DFT results

1. indium scandium oxide In3ScO6 (space group R32, No. 155): DFT-PBE formation energy -2.04 eV per atom
2. VBGe2 (space group R3m): PET-MAD-S 1.6 (machine-learned potential) formation energy 0.33 eV per atom
3. B1 BaTe: MACE-MPA-0 (machine-learned potential) formation energy -1.81 eV per atom; vs expt.: formation enthalpy -269.6 kJ/mol
4. GaAlPSb (space group R3m, No. 160): revTPSS (remark: doubtful: it includes the strain energy of another functional's geometry) formation energy -0.20 eV per atom
5. intermetallic Hf2MnCo (space group I4mm, No. 107): DFT-PBE (remark: doubtful: it includes the strain energy of another functional's geometry) formation energy -0.28 eV per atom
6. Co2NCl (space group P3m1, No. 156): DFT-PBEsol formation energy -0.02 eV per atom
7. KVRe2O8 (space group P-3m1): PBE+U formation energy -2.17 eV per atom
8. AgSb2AlS5 (space group P3m1, No. 156): TPSS (remark: doubtful: it includes the strain energy of another functional's geometry) formation energy -0.34 eV per atom
9. La4Ga2N5 (space group C2/m): DFT-PBEsol formation energy -1.04 eV per atom
10. TiMo (space group R-3m): r2SCAN+rVV10 (remark: doubtful: it includes the strain energy of another functional's geometry) formation energy 0.21 eV per atom
11. ordered CdSe0.25S0.75 (space group P4/mmm, No. 123): DFT-r2SCAN (remark: doubtful: it includes the strain energy of another functional's geometry) formation energy -0.71 eV per atom
12. barium hafnium telluride Ba2HfTe4 (space group I4/mmm, No. 139): RPBE formation energy -1.36 eV per atom
13. SnSi4C5 (space group R3m): PET-OMAD-S (machine-learned potential) formation energy 0.04 eV per atom
14. ordered PbS0.25Se0.75 (space group Imm2, No. 44): DFT (LDA) formation energy -0.40 eV per atom
15. cadmium zinc aluminum oxide CdZnAl4O8 (space group F-43m, No. 216): RPBE formation energy -2.37 eV per atom
16. ordered Ga0.5Al0.5As (space group Cm, No. 8), P1 order: PBE+D3(BJ) (remark: doubtful: it includes the strain energy of another functional's geometry) formation energy -0.35 eV per atom
17. calcium magnesium titanium oxide CaMgTi2O6 (space group Imm2, No. 44): SevenNet-0 (machine-learned potential) formation energy -3.01 eV per atom
18. Hf2TaMoSi4 (space group Pmm2): DFT-r2SCAN (remark: doubtful: it relaxed to a cell whose proportions differ from the given one's by over 8%) formation energy -0.34 eV per atom
19. AlVAs2I2 (space group Amm2, No. 38): DFT (LDA) (remark: doubtful: it includes the strain energy of another functional's geometry) formation energy -0.22 eV per atom
20. alpha-quartz SiO2 (space group P3221): DFT-r2SCAN (remark: doubtful: it includes the strain energy of another functional's geometry) formation energy -2.93 eV per atom; vs expt.: formation enthalpy -910.86 kJ/mol (low quartz, 298.15 K, fluorine combustion calorimetry)
21. gallium tantalum oxide GaTaO4 (space group C2, No. 5): DFT (LDA) formation energy -2.61 eV per atom
22. hafnium silicide HfSi2 (space group P6/mmm, No. 191): DFT-PBEsol formation energy -0.24 eV per atom
23. alpha-MoB2: vdW-DF-cx formation energy -0.32 eV per atom; vs expt.: formation enthalpy -96.2 kJ/mol (hexagonal, 298 K)
24. TaSiC2 (space group P-4m2, No. 115): DFT-PBEsol formation energy 0.23 eV per atom